Computed values

PbSb<sub>2</sub>(AsPO<sub>7</sub>)<sub>2</sub>(PO<sub>4</sub>)<sub>2</sub> (space group R-3); r2SCAN+rVV10; density 4.27 g/cm³
Si<sub>4</sub>B<sub>4</sub>O<sub>7</sub>N<sub>4</sub>H<sub>2</sub> (space group P-1); DFT-r2SCAN; density 1.95 g/cm³; energy above competing phases 15 meV/atom; cohesive energy 6.17 eV/atom
eta-carbide W<sub>6</sub>Fe<sub>6</sub>C; DFT-r2SCAN; density 14.40 g/cm³; energy above competing phases 76 meV/atom; cohesive energy 6.37 eV/atom; states at Fermi level 0.59 per eV per atom
Y<sub>6</sub>Mg<sub>23</sub>H (space group Fm-3m); DFT-r2SCAN; density 2.54 g/cm³; cohesive energy 2.30 eV/atom; states at Fermi level 0.642 per eV per atom
IrPd<sub>12</sub>Pt<sub>3</sub>Sb<sub>16</sub> (space group P-3m1); DFT-r2SCAN; density 10.07 g/cm³; energy above competing phases 51 meV/atom; cohesive energy 3.98 eV/atom; states at Fermi level 0.53 per eV per atom
HfPt4 (space group P4/m); DFT-r2SCAN; density 19.97 g/cm³; energy above competing phases 24 meV/atom; cohesive energy 6.73 eV/atom; states at Fermi level 0.62 per eV per atom
Sr<sub>18</sub>Co<sub>12</sub>O<sub>35</sub> (space group P1); r2SCAN+U; density 5.23 g/cm³; energy above competing phases 18 meV/atom
ScPdAs (space group F-43m); DFT-r2SCAN; density 6.64 g/cm³; energy above competing phases 70 meV/atom; cohesive energy 4.81 eV/atom
Cs<sub>2</sub>ZnSnS<sub>4</sub> (space group Fddd); r2SCAN+rVV10; density 3.80 g/cm³; energy above competing phases 23 meV/atom; cohesive energy 3.47 eV/atom
LiReO<sub>3</sub> (space group Pnna); DFT-r2SCAN; density 8.30 g/cm³; energy above competing phases 126 meV/atom; cohesive energy 5.32 eV/atom; states at Fermi level 0.21 per eV per atom
Ge<sub>2</sub>SiO<sub>6</sub> (space group P4<sub>2</sub>/mnm); DFT-r2SCAN; density 5.66 g/cm³; energy above competing phases 62 meV/atom; cohesive energy 5.43 eV/atom
LiTaO<sub>2</sub> (space group P6<sub>3</sub>/mmc); r2SCAN+rVV10; density 9.51 g/cm³; cohesive energy 6.49 eV/atom